DFT results

* 4H-carborundum in P6_3mc, point defect Cu_Si, 4H polytype, charge -1, spin 1, on the hexagonal site of Si, about C3v symmetry, nucleus: C with 4 Si at 1.88 to 1.90 Å, 4.76 Å from the atom with the most spin, mean of 6 alike: PBEsol on HSE06 geometries (remark: not fully relaxed) ¹³C isotropic hyperfine parameter a_iso 5.36 MHz, ¹³C anisotropic hyperfine parameter b (A∥ = a + 2b) 2.13 MHz, Voronoi spin population of the atom 0.039 electrons